{"formula": "germanium-doped Hf₀.₅Zr₀.₅O₂, monoclinic P21/c polymorph, 6.25% cation-site doping", "case": "clamped to the polar phase's (111) plane at +1% biaxial strain, in its own lowest orientation, one quasi-random Hf15Zr15Ge2O64 cell", "xc": "DFT (PBEsol)", "remark": "not checked against measurements; the monoclinic phase is strongly distorted", "energy difference from the polar Pca2_1 film, E − E_film(Pca2_1) [meV per formula unit]": 28.3}
{"formula": "Mg-substituted m-phase Hf₀.₅Zr₀.₅O₂ (P21/c) with a Mg cation fraction of 3.12% and a compensating O-vacancy fraction of 1.56%", "case": "clamped to the polar phase's (111) plane at -1% biaxial strain, in its own lowest orientation, one quasi-random Zr16Hf15MgO63 cell", "xc": "DFT (r2SCAN)", "remark": "not checked against measurements; the monoclinic phase is strongly distorted", "energy difference from the polar Pca2_1 film, E − E_film(Pca2_1) [meV per formula unit]": 14.3}
{"formula": "antipolar orthorhombic (Pbca) Hf₀.₅Zr₀.₅O₂ doped with 6.25 cat.% Ce", "case": "clamped to the polar phase's (001) plane at +1% biaxial strain, in its own lowest orientation, one quasi-random Hf15Zr15Ce2O64 cell", "xc": "DFT (r2SCAN)", "remark": "not checked against measurements", "energy difference from the polar Pca2_1 film, E − E_film(Pca2_1) [meV per formula unit]": -9.2}
{"formula": "t-HfO₂ (P42/nmc)", "case": "clamped to the polar phase's (001) plane at +1% biaxial strain, in its own lowest orientation", "xc": "r²SCAN+rVV10", "remark": "this method missed its lab check", "energy difference from the polar Pca2_1 film, E − E_film(Pca2_1) [meV per formula unit]": 86.4}
{"formula": "Sr-doped antipolar orthorhombic Pbca ZrO₂ with 3.12% Sr on the cation sites and 1.56% charge-compensating O vacancies on the O sites", "case": "clamped to the polar phase's (111) plane at +3% biaxial strain, in its own lowest orientation, one quasi-random Zr31SrO63 cell", "xc": "DFT-LDA", "remark": "not checked against measurements", "energy difference from the polar Pca2_1 film, E − E_film(Pca2_1) [meV per formula unit]": 4.8}
{"formula": "noncentrosymmetric orthorhombic Pca2₁ polymorph of Hf₀.₅Zr₀.₅O₂", "case": "clamped to the polar phase's (111) plane at +1% biaxial strain, in its own lowest orientation, one quasi-random Hf16Zr16O64 cell", "xc": "HSE06 on r²SCAN+rVV10 geometries", "remark": "not checked against measurements", "energy difference from the polar Pca2_1 film, E − E_film(Pca2_1) [meV per formula unit]": 0.0}
{"formula": "tetragonal (P42/nmc) HfO2 with Mg on 3.12% of the cation sites and compensating vacancies on 1.56% of the O sites", "case": "clamped to the polar phase's (001) plane at 0% biaxial strain, in its own lowest orientation, one quasi-random Hf31MgO63 cell", "xc": "DFT (PBEsol)", "remark": "the same calculation in r2SCAN+rVV10 missed its lab check; the tetragonal cell is distorted, and is tetragonal only on average", "energy difference from the polar Pca2_1 film, E − E_film(Pca2_1) [meV per formula unit]": 55.8}
{"formula": "silicon-doped HfO₂, monoclinic P21/c polymorph, 6.25% cation-site doping", "case": "clamped to the polar phase's (001) plane at -2% biaxial strain, in its own lowest orientation, one quasi-random Hf30Si2O64 cell", "xc": "r²SCAN+rVV10", "remark": "not checked against measurements", "energy difference from the polar Pca2_1 film, E − E_film(Pca2_1) [meV per formula unit]": -32.6}
{"formula": "antipolar orthorhombic Pbca ZrO₂", "case": "clamped to the polar phase's (111) plane at +1% biaxial strain, in its own lowest orientation", "xc": "HSE06 on r²SCAN+rVV10 geometries", "remark": "not checked against measurements", "energy difference from the polar Pca2_1 film, E − E_film(Pca2_1) [meV per formula unit]": -1.0}
{"formula": "non-polar orthorhombic HfO₂ (space group Pbcn) doped with 3.12 cat.% Sr and charge-balanced by oxygen vacancies on 1.56% of oxygen sites", "case": "clamped to the polar phase's (001) plane at -1% biaxial strain, in its own lowest orientation, one quasi-random Hf31SrO63 cell", "xc": "r²SCAN+rVV10", "remark": "not checked against measurements", "energy difference from the polar Pca2_1 film, E − E_film(Pca2_1) [meV per formula unit]": 71.4}
{"formula": "antipolar orthorhombic (Pbca) ZrO₂ doped with 6.25 cat.% Ce", "case": "clamped to the polar phase's (111) plane at +3% biaxial strain, in its own lowest orientation, one quasi-random Zr30Ce2O64 cell", "xc": "r²SCAN+rVV10", "remark": "not checked against measurements", "energy difference from the polar Pca2_1 film, E − E_film(Pca2_1) [meV per formula unit]": 3.7}
{"formula": "polar orthorhombic (Pca21) ZrO2 with Ti on 6.25% of the cation sites", "case": "clamped to the polar phase's (001) plane at -2% biaxial strain, in its own lowest orientation, one quasi-random Zr30Ti2O64 cell", "xc": "r²SCAN+rVV10", "remark": "not checked against measurements", "energy difference from the polar Pca2_1 film, E − E_film(Pca2_1) [meV per formula unit]": -18.8}
{"formula": "Pca2₁ ZrO₂ with 3.12% Ca on cation sites, compensated by vacancies on 1.56% of O sites", "case": "clamped to the polar phase's (001) plane at +3% biaxial strain, in its own lowest orientation, one quasi-random Zr31CaO63 cell", "xc": "DFT-LDA", "remark": "not checked against measurements", "energy difference from the polar Pca2_1 film, E − E_film(Pca2_1) [meV per formula unit]": -23.1}
{"formula": "tetragonal (P42/nmc) HfO2 with Ce on 6.25% of the cation sites", "case": "clamped to the polar phase's (111) plane at -2% biaxial strain, in its own lowest orientation, one quasi-random Hf30Ce2O64 cell", "xc": "DFT (r2SCAN)", "remark": "the same calculation in r2SCAN+rVV10 missed its lab check; the tetragonal cell is distorted, and is tetragonal only on average", "energy difference from the polar Pca2_1 film, E − E_film(Pca2_1) [meV per formula unit]": 19.7}
{"formula": "Pca2₁ Hf₀.₅Zr₀.₅O₂ with 6.25% Sc on cation sites, compensated by vacancies on 1.56% of O sites", "case": "clamped to the polar phase's (111) plane at -1% biaxial strain, in its own lowest orientation, one quasi-random Hf15Zr15Sc2O63 cell", "xc": "DFT-LDA", "remark": "not checked against measurements", "energy difference from the polar Pca2_1 film, E − E_film(Pca2_1) [meV per formula unit]": -0.6}
{"formula": "antipolar orthorhombic (Pbca) Hf₀.₅Zr₀.₅O₂ doped with 6.25 cat.% Ti", "case": "clamped to the polar phase's (111) plane at +1% biaxial strain, in its own lowest orientation, one quasi-random Hf15Zr15Ti2O64 cell", "xc": "DFT (r2SCAN)", "remark": "not checked against measurements", "energy difference from the polar Pca2_1 film, E − E_film(Pca2_1) [meV per formula unit]": 2.0}